r2SCAN+rVV10 run on amorphous-phase SnO2, one H2 molecule, at one cell's bottleneck, in a ring of 5 Sn and 5 O atoms, centred 1.66 Å from the nearest atom of the undisturbed glass, closest contact H to O 1.70 Å (remark: not checked against measurements; a learned potential made the glass; for the intact gas, which may also react with the glass) finished: barrier to permeation (highest point of the easiest path through the glass, relative to the free gas) = 1.38 eV, barrier to diffusion (highest point of the easiest path through the glass, relative to the lowest site) = 1.30 eV, zero-point correction to the barrier to permeation = 0.16 eV